{"formula": "orthorhombic F1 O1 Rh1", "sg": "Pmn21", "xc": "HSE", "calculated band-gap energy [eV]": 2.13}
{"formula": "BePN2", "sg": "C2/m", "xc": "r²SCAN", "calculated band-gap energy [eV]": 3.52}